Simulation summary

cubic BeSe [F-43m, no. 216], tensile loading in the [100] direction, uniaxial stress state by r²SCAN (remark: past the first instability in r2SCAN) -> shortest Be-Se distance (among the unstrained crystal's neighbours, at the highest stress) 2.63 Å, longest Be-Se distance (among the unstrained crystal's neighbours, at the highest stress) 2.63 Å